Computed values

Task: estimate the r2SCAN, harmonic result for L12 Pd₃Sn [Pm3̄m] (element: Pd).
Answer: lowest Γ-point optical phonon frequency (r2SCAN, negative if imaginary) 105 1/cm, ω_max(Γ) (r2SCAN, no LO-TO splitting) 198 1/cm, lowest cell-doubling phonon frequency (r2SCAN, negative if imaginary) 36 1/cm, softest unstable phonon frequency calculated with the r2SCAN functional (negative, or 0 if there is none) 0 1/cm, highest frequency in the r²SCAN phonon dispersion 209 1/cm and ⟨ω_ph⟩ (r2SCAN) 125 1/cm

Q: What does r2SCAN+rVV10 give for the (011) surface of CuGeON [Pmc21] (remark: may be polar)?
A: The specific surface energy is 1.2 J m-2.

Q: What does r2SCAN, with independent particles give for layered perovskite Sr2RuO4 [I4/mmm]?
A: The k_film(248 nm) is 0.50 and the film n at 248 nm is 2.14.

Q: What does r²SCAN give for monoclinic Cu₂HgSnTe₃S [Cm]?
A: The ρ is 6.42 g cm⁻³, the formation energy ΔE_cp relative to the most competing phases is 35 meV atom⁻¹, the cohesive energy (E_coh) is 2.88 eV/atom and the D(E_F) is 0.02 per eV per atom.

Task: estimate the r2SCAN, intrinsic part, bands filled at 300 K result for Bi12O16(PO4) [I23].
Answer: r²SCAN intrinsic SHC for a spin current polarized along its flow direction 7 ħ/e S/cm and spin Hall conductivity σ_SH from the r2SCAN meta-GGA 80 ħ/e S/cm

Task: estimate the r²SCAN result for LaMgNi2Ge2 [P-3m1].
Answer: ρ 6.68 g cm⁻³, formation energy ΔE_cp relative to the most competing phases 14 meV atom⁻¹, cohesive energy (E_coh) 4.39 eV/atom and D(E_F) 0.63 per eV per atom

Task: estimate the r²SCAN result for monoclinic Ca₂V₃O₈ [C2/m] (remark: the magnetic order is undecided).
Answer: maximum atomic magnetic moment μ_max 0.80 μ_B, spontaneous magnetization 0.22 T and FM stabilisation energy against the most favourable competing order 1 meV per magnetic atom

Q: What does TASK give for CdSiP2 [I-42d]?
A: The calculated difference between the minimum direct gap and the fundamental gap with the TASK functional is 0.00 eV.

Q: What does r²SCAN give for CaRh3C [Pm-3m]?
A: The ρ is 8.49 g cm⁻³, the formation energy ΔE_cp relative to the most competing phases is -21 meV atom⁻¹, the cohesive energy (E_coh) is 5.48 eV/atom and the D(E_F) is 0.71 per eV per atom.

Q: What does r²SCAN give for orthorhombic CdAl₄As₄S [Imm2]?
A: The atomic volume is 23 Å³/atom.

Task: estimate the HSE06, with r2SCAN's spin-orbit correction and a shift set by hand result for GeSiO4 [P3121] (wavelength: 193, thickness: 2000, diameter: 80, bias: 5, gap: HSE06, bands: semilocal, hole mobility: 0.7, shift: -0.81) (remark: with an input set by hand).
Answer: calculated bandgap of the photodiode absorber 5.70 eV

Task: estimate the HSE result for tetragonal CuZn₂GaS₄ [I4̄].
Answer: magnetization M 0.0 Bohr magnetons per atom

Task: estimate the r2SCAN+rVV10 result for orthorhombic K₂NaInAs₂ [Ibam].
Answer: ρ 3.53 g cm⁻³, formation energy ΔE_cp relative to the most competing phases 9 meV atom⁻¹ and cohesive energy (E_coh) 2.61 eV/atom
Experimentally, K2NaInAs2 (orthorhombic) has a density of 3.461 g/cm³ (calculated from X-ray cell).

Q: What does r²SCAN give for rhombohedral Sc₄BiS₂ [R3̄m]?
A: The magnetization M is 0.0 Bohr magnetons per atom.

Task: estimate the r²SCAN result for C15 CaNi2 [Fd-3m].
Answer: ω_p,mid/ω_p,max (principal values) 1, flat-surface solar absorptance 39 %, luminous transmittance in daylight (10 nm film) 32 %, plasmonic quality factor −ε_1/ε_2 at 633 nm 0.43, R(633 nm) 61 % and ΔR between polarizations at 633 nm 0 points

Q: What does r2SCAN+rVV10 give for monoclinic Li₃BaP₂ [C2/m]?
A: The ρ is 3.13 g cm⁻³, the formation energy ΔE_cp relative to the most competing phases is 5 meV atom⁻¹ and the cohesive energy (E_coh) is 3.33 eV/atom.

Q: What does r²SCAN give for monoclinic Ca₂Ga₂GeO₇ [P2₁]?
A: The calculated E_gap is 3.9 eV.

Q: What does r²SCAN give for orthorhombic Sm₂Ru₃Ga₅ [Ibam] (remark: 4f moments left out; the magnetic order is undecided)?
A: The maximum atomic magnetic moment μ_max is 0.58 μ_B, the spontaneous magnetization is 0.03 T, the magnitude of the spin polarization at the Fermi level is 6 % and the FM stabilisation energy against the most favourable competing order is 1 meV per magnetic atom.

Task: estimate the r²SCAN result for monoclinic Nb₁₅MoO₄₀F [C2].
Answer: atomic volume 14 Å³/atom

Q: What does r2SCAN+rVV10 give for the (001) face of monoclinic As₄S₄ [C2/c]?
A: The specific surface energy is 0.2 J m-2.

Task: estimate the Boltzmann equation in r2SCAN result for rhombohedral CsEr₆CI₁₂ [R3̄] (remark: without scattering by spins).
Answer: lattice thermal conductivity anisotropy ratio κ_max/κ_min at 300 K (BTE, r2SCAN) 1.33, 300 K lattice thermal conductivity (LTC) in the lowest-κ direction from r2SCAN Boltzmann transport calculations 0.32 W/mK and r2SCAN BTE lattice thermal conductivity at 300 K, averaged over x, y and z 0.35 W/mK

Q: What does strained cells' levels (r2SCAN, without spin-orbit coupling) give for Y4Ga4O11 [P1]?
A: The CBM deformation potential E_def is 1.1 eV.

Task: estimate the r²SCAN result for the (010) face of orthorhombic Pb₂In₃Cl₇ [Cmc2₁] (remark: perhaps lowered by a distortion).
Answer: specific surface energy 0.1 J m-2

Q: What does r²SCAN give for trigonal Mn₂Ga₃ [P3̄m1] (remark: the magnetic order is undecided)?
A: The magnetization M is 1.3 Bohr magnetons per atom.

Q: What does r²SCAN give for the (111) surface of Cu3SbTe4 [I-42m]?
A: The specific surface energy is 0.3 J m-2.

Q: What does r2SCAN+rVV10 give for the (0001) face of trigonal Li₂Pt₂Sn [P3̄m1]?
A: The specific surface energy is 0.6 J m-2.

Q: What does r²SCAN give for Mn5Si3-type Ti₅Si₃?
A: The TDDFT absorption depth at 30.4 nm is 9.7 nm, the TDDFT absorption depth at 58.4 nm is 40.0 nm, the reflectivity at 30.4 nm (TDDFT) is 1.52 % and the reflectivity at 58.4 nm (TDDFT) is 9.2 %.

Q: What does r2SCAN+rVV10 give for orthorhombic Sc₆SbSe₄ [Cmcm]?
A: The atomic volume is 21 Å³/atom.

Task: estimate the r²SCAN result for trigonal BiInTeO₆ [P3̄1c].
Answer: shear modulus 62 GPa and tensile modulus 162 GPa

Q: What does HSE06 with spin-orbit coupling where it matters, averaged at 300 K, over all directions give for monoclinic HgSnS₃ [P2₁/m]?
A: The average effective mass of holes with the HSE06 hybrid functional is 0.43 m_0.

Q: What does Boltzmann transport at a constant relaxation time (r2SCAN's bands fitted to HSE06's, with spin-orbit coupling) give for hexagonal Li₂O₂?
A: The peak thermoelectric power factor (PF) for electrons at 600 K with a constant relaxation time of 10 fs is 20.8 μW/(cm K²), the best-axis power factor S²σ at optimal electron doping at 600 K for a relaxation time of 10 fs is 49.3 μW/(cm K²), the p-type PF_max (600 K, τ = 10 fs) is 52.8 μW/(cm K²), the peak thermoelectric power factor (PF) for holes along the most favourable axis at 600 K with a constant relaxation time of 10 fs is 54.0 μW/(cm K²), the conductivity mass for n-type doping of 10²¹ cm⁻³ at 600 K is 1.02 m_0 and the thermoelectric power for 10²¹ electrons/cm³ at 600 K assuming a constant relaxation time is -83 μV K⁻¹.

Q: What does r²SCAN give for monoclinic La₂NiMnO₆?
A: The enthalpy of formation is -2.8 eV/atom.